RPBE against the same mixture relaxed again predicts that CaHf7S12 [C2/m] (compare: mixture) has an energy above the competing-phase mixture (RPBE) of 28 meV atom⁻¹.